First-principles data

* Sc2Se2Te (space group Immm), at 2 GPa: HSE06 hybrid DFT theoretical bandgap energy 1.3 eV
* HgZnSTe (space group I212121), uniaxial strain ε = +0.75% along [001]: DD-r2SCANH theoretical bandgap energy 1.2 eV